Computed values

With optB88-vdW//rev-vdW-DF2, we obtain for the bond scission of adsorbed CO$_{2}$ that gives CO* and O* on iridium (100) (remark: the same calculation in rev-vdW-DF2 missed its lab check) an activation barrier from the adsorbed reactant of 0.05 eV and an energy of the transition state relative to the gas-phase reactant of -0.20 eV.
With rev-vdW-DF2, we obtain for the reaction NH3* → NH2* + H* on Mo(321) precovered with 6.3 I per nm² (1.11 nm² cell) (remark: this method missed its lab check on clean surfaces' barriers; the barrier may be too high, as the path starts above the reactants' lowest state; the layer rearranges into a higher form than its reference, and a lower one may exist) an activation barrier from the adsorbed reactant of 1.04 eV, a reverse activation barrier from the separately adsorbed products of 1.74 eV and an energy of the transition state less that on the clean surface, both relative to the gas of 0.58 eV.
With RPBE//rev-vdW-DF2, we obtain for the dissociation step *CHCHCHC → *CHCHCH + *C on the (100) facet of Rh an activation barrier from the adsorbed reactant of 0.77 eV.
With r2SCAN+rVV10//rev-vdW-DF2, we obtain for Cl transfer from adsorbed SiCl$_{3}$F to the Ni/Si-terminated NiSi(010) surface (unit cell with b < a < c) to give SiCl$_{2}$F* and Cl* (remark: the same calculation in rev-vdW-DF2 missed its lab check) an activation barrier from the adsorbed reactant of 0.62 eV and an energy of the transition state relative to the gas-phase reactant of 0.18 eV.